Relaxed structures from a DFT study of cleavage through a sheet of interstitial H in the (01-12) plane of LiTaO3 (R3c); LiNbO3-type structure, 7.12 H per nm² or 2 per primitive cell of the plane, neutral cell, cut between atomic planes 1.03 Å apart, with Li outermost on one side and O on the other

They can include metastable forms, forms that only their symmetry keeps from distorting, and reference structures, such as a clean host or a free molecule. Many lattices were held, and may come from another functional. Learned potentials proposed many of the starting structures, and made any amorphous part.

A slab (6 Li, 18 O and 6 Ta atoms), relaxed in r2SCAN with the first 8 atoms held:
30
Lattice="5.1357 0 0 0 5.4722 0 0 0 25.1" pbc="T T F"
O 1.003 2.125 11.331
O 1.565 4.861 11.331
Ta 0 0.604 11.922
Ta 2.568 3.34 11.922
O 3.49 1.522 12.266
O 4.213 4.258 12.266
O 0.642 0.58 13.726
O 1.926 3.316 13.726
O 3.988 1.671 7.438
O 3.751 4.406 7.439
Ta 5.031 0.231 8.167
Ta 2.698 2.968 8.165
O 1.149 4.148 8.247
O 1.457 1.405 8.287
O 4.456 0.223 9.92
O 3.26 2.965 9.922
Li 2.512 0.821 10.317
Li 0.03 3.565 10.396
Li 2.555 1.178 14.129
Li 0.04 3.962 14.176
O 4.155 2.509 15.142
O 3.553 5.235 15.129
Ta 5.121 0.955 15.761
Ta 2.594 3.648 15.811
O 0.905 4.597 16.007
O 1.703 1.834 16.071
Li 2.719 0.593 17.375
O 4.583 0.854 17.504
O 3.099 3.949 17.532
Li 4.909 4.406 17.677

A slab (6 Li, 18 O and 6 Ta atoms), relaxed in r2SCAN with the first 10 atoms held:
30
Lattice="5.1357 0 0 0 5.4722 0 0 0 22.7" pbc="T T F"
O 1.003 2.125 9.988
O 1.565 4.861 9.988
Ta 0 0.604 10.579
Ta 2.568 3.34 10.579
O 3.49 1.522 10.923
O 4.213 4.258 10.923
O 0.642 0.58 12.384
O 1.926 3.316 12.384
Li 2.568 1.156 12.699
Li 0 3.892 12.699
O 3.99 1.686 6.095
O 3.744 4.421 6.094
Ta 5.029 0.24 6.822
Ta 2.698 2.978 6.822
O 1.456 1.414 6.939
O 1.144 4.156 6.91
O 4.456 0.228 8.576
O 3.262 2.971 8.577
Li 2.513 0.824 8.974
Li 0.042 3.567 9.036
O 4.147 2.493 13.774
O 3.545 5.222 13.77
Ta 5.109 0.935 14.415
Ta 2.591 3.63 14.468
O 1.687 1.829 14.726
O 0.909 4.595 14.669
Li 2.7 0.578 16.001
O 4.56 0.848 16.153
O 3.107 3.931 16.183
Li 4.91 4.391 16.327

A slab (6 Li, 18 O and 6 Ta atoms), relaxed in r2SCAN with the first 10 atoms held:
30
Lattice="5.1357 0 0 0 5.4722 0 0 0 22.7" pbc="T T F"
O 1.003 2.125 9.988
O 1.565 4.861 9.988
Ta 0 0.604 10.579
Ta 2.568 3.34 10.579
O 3.49 1.522 10.923
O 4.213 4.258 10.923
O 0.642 0.58 12.384
O 1.926 3.316 12.384
Li 2.568 1.156 12.699
Li 0 3.892 12.699
O 3.974 1.68 6.095
O 3.729 4.416 6.095
Ta 5.018 0.237 6.823
Ta 2.686 2.973 6.823
O 1.44 1.413 6.922
O 1.128 4.149 6.922
O 4.451 0.228 8.579
O 3.252 2.965 8.579
Li 2.523 0.83 9.026
Li 0.045 3.566 9.026
O 4.127 2.463 13.729
O 3.577 5.199 13.729
Ta 5.118 0.963 14.423
Ta 2.586 3.7 14.423
O 1.659 1.875 14.698
O 0.909 4.611 14.698
O 4.514 0.861 16.152
O 3.19 3.597 16.152
Li 2.866 1.718 16.313
Li 4.837 4.454 16.313

A slab (2 H, 6 Li, 18 O and 6 Ta atoms), relaxed in r2SCAN with the first 10 atoms held:
32
Lattice="5.1357 0 0 0 5.4722 0 0 0 22.7" pbc="T T F"
O 1.003 2.125 9.988
O 1.565 4.861 9.988
Ta 0 0.604 10.579
Ta 2.568 3.34 10.579
O 3.49 1.522 10.923
O 4.213 4.258 10.923
O 0.642 0.58 12.384
O 1.926 3.316 12.384
Li 2.568 1.156 12.699
Li 0 3.892 12.699
O 3.963 1.672 6.095
O 3.728 4.409 6.096
Ta 5.012 0.235 6.825
Ta 2.681 2.971 6.825
O 1.431 1.412 6.928
O 1.125 4.148 6.927
O 4.446 0.226 8.581
O 3.254 2.963 8.579
Li 2.521 0.829 9.022
Li 0.045 3.566 9.023
O 4.127 2.465 13.725
O 3.579 5.203 13.727
Ta 5.119 0.968 14.418
Ta 2.589 3.702 14.424
O 1.658 1.881 14.702
O 0.912 4.616 14.698
O 3.201 3.607 16.149
O 4.521 0.868 16.152
Li 2.87 1.726 16.331
Li 4.852 4.453 16.303
H 1.161 1.268 17.606
H 1.727 1.293 18.099

A slab (2 H, 6 Li, 18 O and 6 Ta atoms), relaxed in r2SCAN with the first 10 atoms held:
32
Lattice="5.1357 0 0 0 5.4722 0 0 0 22.7" pbc="T T F"
O 1.003 2.125 9.988
O 1.565 4.861 9.988
Ta 0 0.604 10.579
Ta 2.568 3.34 10.579
O 3.49 1.522 10.923
O 4.213 4.258 10.923
O 0.642 0.58 12.384
O 1.926 3.316 12.384
Li 2.568 1.156 12.699
Li 0 3.892 12.699
O 3.969 1.679 6.093
O 3.728 4.416 6.093
Ta 5.015 0.237 6.823
Ta 2.684 2.973 6.823
O 1.435 1.416 6.922
O 1.127 4.152 6.922
O 4.447 0.229 8.578
O 3.254 2.965 8.577
Li 2.521 0.829 9.022
Li 0.045 3.565 9.023
O 4.126 2.463 13.726
O 3.578 5.201 13.728
Ta 5.118 0.965 14.419
Ta 2.589 3.7 14.425
O 1.656 1.878 14.703
O 0.912 4.613 14.7
O 3.203 3.603 16.148
O 4.52 0.865 16.153
Li 2.866 1.722 16.333
Li 4.853 4.45 16.305
H 1.084 1.457 17.611
H 1.62 1.615 18.112

A slab (2 H, 6 Li, 18 O and 6 Ta atoms), relaxed in r2SCAN with the first 10 atoms held:
32
Lattice="5.1357 0 0 0 5.4722 0 0 0 22.7" pbc="T T F"
O 1.003 2.125 9.988
O 1.565 4.861 9.988
Ta 0 0.604 10.579
Ta 2.568 3.34 10.579
O 3.49 1.522 10.923
O 4.213 4.258 10.923
O 0.642 0.58 12.384
O 1.926 3.316 12.384
Li 2.568 1.156 12.699
Li 0 3.892 12.699
O 3.97 1.692 6.091
O 3.742 4.427 6.091
Ta 5.019 0.25 6.821
Ta 2.69 2.986 6.822
O 1.431 1.444 6.919
O 1.145 4.181 6.92
O 4.45 0.238 8.577
O 3.257 2.973 8.578
Li 2.524 0.83 9.024
Li 0.046 3.566 9.024
O 4.124 2.462 13.725
O 3.578 5.194 13.726
Ta 5.113 0.963 14.421
Ta 2.587 3.696 14.423
O 1.654 1.876 14.7
O 0.913 4.612 14.702
O 4.5 0.86 16.145
O 3.192 3.599 16.155
Li 2.844 1.704 16.325
Li 4.854 4.45 16.306
H 2.121 5.327 17.482
H 1.614 0.34 17.748

A slab (2 H, 6 Li, 18 O and 6 Ta atoms), relaxed in r2SCAN with the first 10 atoms held:
32
Lattice="5.1357 0 0 0 5.4722 0 0 0 22.7" pbc="T T F"
O 1.003 2.125 9.988
O 1.565 4.861 9.988
Ta 0 0.604 10.579
Ta 2.568 3.34 10.579
O 3.49 1.522 10.923
O 4.213 4.258 10.923
O 0.642 0.58 12.384
O 1.926 3.316 12.384
Li 2.568 1.156 12.699
Li 0 3.892 12.699
O 3.97 1.679 6.092
O 3.731 4.415 6.092
Ta 5.015 0.237 6.822
Ta 2.685 2.973 6.823
O 1.436 1.417 6.917
O 1.13 4.153 6.924
O 4.449 0.231 8.577
O 3.254 2.963 8.577
Li 2.526 0.831 9.026
Li 0.046 3.565 9.022
O 4.125 2.464 13.727
O 3.578 5.2 13.729
Ta 5.116 0.965 14.42
Ta 2.587 3.699 14.426
O 1.655 1.877 14.701
O 0.91 4.613 14.7
O 4.518 0.865 16.153
O 3.197 3.6 16.15
Li 2.854 1.71 16.323
Li 4.849 4.448 16.306
H 1.193 1.231 17.621
H 1.773 1.226 18.097

A periodic cell of the crystal with a sheet of the guest (2 H, 6 Li, 18 O and 6 Ta atoms), relaxed in r2SCAN with its height free:
32
Lattice="5.1357 0 0 0 5.4722 0 -2.5679 -1.7578 11.3882" pbc="T T T"
O 3.603 4.554 0.235
O 4.024 1.789 0.525
Ta -0.063 0.32 1.134
Ta 2.535 3.252 1.183
O 0.718 3.891 1.286
O 1.52 1.313 1.358
H 2.57 4.66 2.162
O -0.582 0.254 2.94
O 3.216 2.77 2.987
Li 2.528 0.783 3.089
Li -0.026 3.54 3.226
O 1.542 -0.667 4.343
O 0.967 2.102 4.314
Ta 2.573 3.276 4.797
Ta -0.019 0.581 4.928
O -0.946 4.231 5.196
O 3.477 1.482 5.315
O 0.634 0.554 6.716
O 1.905 3.332 6.697
Li 2.535 1.127 7.025
Li -0.061 3.901 6.961
O -1 2.49 8.041
O -1.558 -0.277 8.065
Ta 2.481 3.681 8.507
Ta -0.034 0.975 8.68
O 1.652 1.871 8.965
O 0.954 -0.826 9.069
H -1.242 2.814 10.435
O -1.784 3.635 10.421
O -0.677 1.092 10.453
Li 0.056 -0.991 10.946
Li 2.39 1.406 10.893

A periodic cell of the crystal with a sheet of the guest (2 H, 6 Li, 18 O and 6 Ta atoms), relaxed in r2SCAN with its height free:
32
Lattice="5.1357 0 0 0 5.4722 0 -2.5679 -1.7578 11.3728" pbc="T T T"
O 3.626 4.51 0.285
O 4.048 1.782 0.577
Ta 0.024 0.343 1.115
Ta 2.584 3.251 1.291
O 0.767 3.901 1.313
O 1.552 1.357 1.469
H 2.602 4.683 2.236
O -0.512 0.238 2.981
O 3.291 2.79 3.052
Li 2.608 0.812 3.153
Li 0.029 3.527 3.253
O 1.634 -0.649 4.414
O 1.051 2.108 4.361
Ta 0.04 0.578 4.865
Ta 2.645 3.297 4.931
O 3.565 1.476 5.341
O -0.85 4.228 5.269
O 0.721 0.586 6.742
O 2.018 3.289 6.77
Li 2.655 1.149 7.029
Li 0.09 3.872 7.013
O -1.488 -0.26 8.076
O -0.909 2.487 8.118
Ta 0.142 0.961 8.561
Ta 2.656 3.705 8.683
O 1.001 -0.853 9.028
O 1.723 1.871 9.068
O -0.713 0.888 10.447
O -1.84 -1.615 10.501
H -1.263 0.073 10.493
Li 0.21 -1.218 10.86
Li 2.431 1.556 10.966

A periodic cell of the crystal with a sheet of the guest (2 H, 6 Li, 18 O and 6 Ta atoms), relaxed in r2SCAN with its height free:
32
Lattice="5.1357 0 0 0 5.4722 0 -2.5679 -1.7578 11.4009" pbc="T T T"
O 4.162 1.719 0.523
O 3.696 4.415 0.573
Ta 0.056 0.214 1.194
Ta 2.662 2.91 1.224
O 1.033 3.913 1.44
O 1.693 1.16 1.543
O -0.585 0.237 2.959
O 3.284 2.979 2.971
Li 0.094 3.589 3.343
Li 2.631 0.791 3.357
O 1.607 -0.63 4.316
O 1.078 2.127 4.312
Ta 0.09 0.617 4.975
Ta 2.62 3.338 4.977
O 3.552 1.532 5.241
O -0.875 4.286 5.258
O 0.729 0.658 6.732
O 1.967 3.406 6.738
Li 2.714 1.121 7.143
Li 0.057 4.022 7.141
O -0.939 2.447 7.902
O -1.395 -0.308 8.152
Ta 2.663 3.684 8.681
Ta 0.1 1.097 8.759
O 1.911 1.787 8.936
O 1.075 -0.818 9.035
H 0.044 2.388 9.894
H -1.269 -0.251 10.537
O -1.901 3.698 10.545
O -0.782 0.613 10.583
Li 0.288 -1.518 10.749
Li 2.553 1.566 10.885
